DFT results

## (-111)-oriented monoclinic HfO2 after surface hydroxylation (2.3 × 10¹⁴ terminal and 2.3 × 10¹⁴ bridging OH groups/cm²), Hf atom (in C2H7HfO3; bonded to 3 O, and to 2 O of the surface) of the adsorbed product of the step O-Hf(OMe)3* + H2O → O-Hf(OH)(OMe)2* + MeOH (earlier: Hf(OMe)4 monomer binds at O-H and loses OMe as MeOH), surface concentration Γ = 0.76 nm⁻²
HSE06 ΔSCF on r2SCAN+rVV10 geometries results
remark: its lab check passed, but had no case like this; its calibration, in a metal, may not carry over; the product may have lower forms; less sure for a transition metal in a compound
binding energy E_b of the hafnium 4f7/2 level with respect to the vacuum level of the surface without adsorbates (calibrated to one measured line): 21.47 eV